First-principles data

Crystal; Space group; System; Functional; Remark; ΔQ (-1/-2) [amu^½ Å]; Largest shift in atomic position between the relaxed -1 and -2 charge states [Å]
monoclinic HfO₂; P2₁/c; H interstitial paired with a N dopant on an O site, O site with 4 Hf ligands, mean bond length 2.20 Å, net spin moment 1 μB when the charge is -1 and 0 μB when it is -2, metastable geometry at charge -1; DD-r2SCAN; "one charge is never the lowest (negative U); the pair isn't bound at some charges"; 3.66; 0.55